Simulation summary

With r2SCAN+rVV10 with HSE06 band edges, we obtain for Fm-3m CaF2(111) on P63mc ZnO(0001)A a ΔEv (CaF₂ relative to ZnO) of -1.58 eV and a ΔEc (CaF₂ relative to ZnO) of 5.39 eV.

With r2SCAN+rVV10 with HSE06 band edges, we obtain for a tetragonal CuAlS₂(110)/cubic ZrO₂(110) stack a ΔEv (CuAlS₂ relative to ZrO₂) of 3.36 eV and a ΔEc (CuAlS₂ relative to ZrO₂) of 1.50 eV.

Calculations on orthorhombic Ni₅ZnGa₂ intermetallic (Cmmm, #65) with r²SCAN yield a calculated density of 9.09 g/cm3, a decomposition energy ΔEd (compound minus competing phases) of -7 meV atom⁻¹, a cohesive energy (E_coh) of 4.12 eV atom⁻¹ and a DOS(EF) of 0.27 per eV per atom.

With r2SCAN+rVV10, we obtain for P63mc ZnO(10-10) on P42/nmc HfO2(001) a work of separation per unit area of 1.57 J m⁻², a shortest interfacial contact distance of 1.95 angstrom and an interfacial dipole energy of -0.794 eV.